Computed values

Task: estimate the MS2 result for tetragonal Ba2HfO4 [I4/mmm] (remark: doubtful: it includes the strain energy of another functional's geometry).
Answer: enthalpy of formation -3.31 eV atom⁻¹

Task: estimate the DFT-PBE result for a neutral Se vacancy in AuGaGeSe4 [I-4] (35-atom cell, from the pure elements).
Answer: formation enthalpy 1.23 eV

Task: estimate the DFT-r2SCAN result for trigonal Ru7Ir3 [P3m1].
Answer: density of electronic states g(E) within roughly 0.4 eV on either side of the Fermi level 0.798 states/eV per atom

Q: What does DFT-r2SCAN give for neutral As_Al (site 2 of 2) in trigonal GaAl2As3 [P3m1] (24-atom host supercell)?
A: The mean radial shift ⟨Δr⟩ of the defect's first neighbours (negative if inward) is 0.138 Å and the largest displacement magnitude among host-lattice atoms is 0.182 Å.